When In-site Mg in rhombohedral indium gallium zinc oxide in #160 (optimal growth conditions for doping, Mg at -4.85 eV and In at -2.98 eV on a chemical-potential scale where the pure elements are 0) is calculated with r²SCAN with HSE06 band edges (remark: not checked against measurements), the formation energy (charge +1, Fermi level at VBM) is 2.13 eV, the formation energy (charge -1, Fermi level at VBM) is 2.77 eV and the defect formation energy at mid-gap is 1.26 eV.

When the aqueous cleavage of the Si-O bond of Si(OH)3-OSn(OH)3 (a cluster model of a silicate of Sn) by HF2⁻ (3 further explicit waters, etchant at 1 mol/L, associative path) is calculated with ωB97M-V/C-PCM//B3LYP-D4 (remark: this method missed its lab check; includes the metal's uptake of water; the metal may hold too few waters; forms with a further bridge, which can be much lower, were left out), the Gibbs free energy of TS4 (Si–O cleavage and H transfer) relative to the separated reactants at 25 °C is -30.3 kJ/mol and the product-complex free energy at 25 °C, referenced to the free reactants is -61.2 kJ/mol.

When interstitial W in ferroelectric LiNbO3 in R3c is calculated with r²SCAN with HSE06 band edges (remark: a lower state may be missing; a further charge may be stable), the q_min (lowest stable charge state) is 0.00 e.

We ran RPBE//rev-vdW-DF2 on H atom adsorbed on Rh(111) at a CH3C precoverage of 6.0 nm⁻² (periodic surface cell of 1.01 square nanometres) (remark: the same calculation in rev-vdW-DF2 missed its lab check on clean surfaces) and found that its ΔE_f (vs. H2(g)) is -0.34 eV and its coverage-induced change in adsorption energy from the clean surface (positive if weaker) is 0.04 eV.

When an ordered monolayer of the sulfonic acid C4H10O3S (R-SO3H → RSO3* + ½ H2, R = butyl) on bare Cu(111) (3.64 molecules per nm², 1 per cell) is calculated with rev-vdW-DF2, the number of gauche defects in the chains is 0 per cell, the average number of bonds between adsorbate and surface, N_b is 2 per molecule and the mean bond length between adsorbate O and surface Cu is 2.01 Å.

We ran r²SCAN+rVV10 on the etch step CH3F(g) → CH3 (on 1 Pt) + F (on 1 Pt) (CH3F breaking its C-F bond) on (111)-oriented platinum with a clean surface (in-plane supercell area: 1.07 nm2) (remark: not checked against measurements; its electronic state is in doubt) and found that its E(TS) − E(adsorbed state) is 1.80 eV, its TS energy relative to separated reactants is 1.49 eV, its reverse barrier is 1.93 eV and its overall barrier (largest rise from any state to a later one) is 1.80 eV.

When the third transition state in the aqueous cleavage of the Si-O bond of Si(OSiH3)2(OCH3)-OSiH3 (a cluster model of SiO2) by water (helped by H3PO4) (3 further explicit waters, etchant at 1 mol/L, associative path; at this point: H transfer) is calculated with ωB97M-V/SMD//B3LYP-D4, the bond order (Wiberg) of the Si–O linkage to the departing fragment is 0.72, the IAO charge on the central Si atom is 1.88 e and the partial charge on the leaving oxygen from intrinsic atomic orbital analysis is -1.01 e.

When the Σ51 (551)[1-10] symmetric tilt grain boundary in fcc Au is calculated with r²SCAN (remark: this method missed its lab check; a lower structure may exist), the GB energy is 0.322 J m⁻² and the excess volume per unit interface area is 0.27 Å.

When Si-site Ti in orthorhombic disilicon dinitride oxide in #36 (optimal growth conditions for doping, Ti at -2.87 eV and Si at -1.69 eV on a chemical-potential scale where the pure elements are 0) is calculated with r²SCAN with HSE06 band edges (remark: not checked against measurements), the formation energy (charge 0, Fermi level at VBM) is 1.30 eV, the formation energy (charge -1, Fermi level at VBM) is 5.96 eV, the formation energy (charge -2, Fermi level at VBM) is 12.18 eV and the defect formation energy at mid-gap is 1.30 eV.

We ran PBEsol ΔSCF on HSE06 geometries on a Si atom (bonded to 1 H at 1.50 Å, 2 O at 1.64 Å and 1 Si at 2.28 Å; bonded to the added H; 0.4 Å into the amorphous SiO2 from the interface) at interstitial H (charge 0; spin moment 1 μB; 0.1 Å into the Si from the interface) in a stack of Si(001) with an overlayer of SiO2 (model 2) (remark: atoms' shifts narrowly missed their lab check; one small model of the interface; the mean of any spin-split line; the frozen core made Si's shifts 12% too large in test molecules) and found that its Si 2p core-level shift (CLS) referenced to the same atom in the defect-free cell is -0.12 eV.

We ran r²SCAN with HSE06 band edges on interstitial N in 3C-SiC in F-43m (with the pure elements as reservoirs) (remark: a lower state may be missing; not checked against measurements) and found that its defect formation energy at mid-gap is 4.17 eV and its q minimizing the formation energy E_f(q) at E_F = E_g/2 above the VBM is 1 e.

When 2H-phase WS2 (P63/mmc) with 3.12% Nb-for-W substitution (dopant concentration 5.7×10²⁰ cm⁻³) (periodically doped bulk layered solid, neutral dopants, cell held at the pristine r2SCAN+rVV10 size and shape, no spin-orbit interaction) is calculated with HSE06 on r²SCAN+rVV10 geometries (remark: not checked against measurements), the valence band maximum relative to the Fermi level in the undoped crystal with the same hole density and a uniform neutralising background is 0.395 eV.